Task: estimate the r²SCAN result for an In atom (with a share of the trapped electrons; neighbours O at 2.05, 2.16, 2.20, 2.31 and 2.42 Å; nearest metal Zn at 2.98 Å; 2.14 Å from the defect) at an O vacancy with one H 3.4 Å away (charge -1; as H on metal; the missing O was bonded to 1 In, 1 Ga and 2 Zn; the metals nearest to the vacant site are In at 1.4 Å, In at 2.1 Å, In at 2.1 Å, Zn at 3.0 Å and Ga at 3.4 Å) in amorphous mixed oxide of indium, gallium and zinc in the atomic proportions 4:2:3 (remark: not checked against measurements; a learned potential made the glass; metals trap two of the electrons, and in HSE06 such forms are almost never as stable as charge +1; without the cell's charged background, about 0.2 eV higher per unit of positive charge; with the core hole its sign may differ).
Answer: initial-state In 1s binding-energy shift (relative to its element's mean in the defect-free film) 0.03 eV and initial-state In 1s binding-energy shift (relative to the same atom without the defect) 0.09 eV

Task: estimate the r²SCAN result for an In atom (bonded to 5 O; 3.76 Å from the defect) at an O vacancy with one H 2.1 Å away (charge -1; as H on metal; the missing O was bonded to 2 Ga and 1 Zn; the metals nearest to the vacant site are Ga at 1.6 Å, Zn at 1.9 Å, Ga at 1.9 Å, Ga at 2.7 Å and Zn at 3.4 Å) in amorphous In-Ga-Zn oxide (In:Ga:Zn = 2:1:1) (remark: not checked against measurements; a learned potential made the glass; it may ionize in a larger cell; metals trap two of the electrons, and in HSE06 such forms are almost never as stable as charge +1; without the cell's charged background, about 0.2 eV higher per unit of positive charge; with the core hole its sign may differ).
Answer: initial-state In 1s binding-energy shift (relative to its element's mean in the defect-free film) 0.31 eV and initial-state In 1s binding-energy shift (relative to the same atom without the defect) 0.03 eV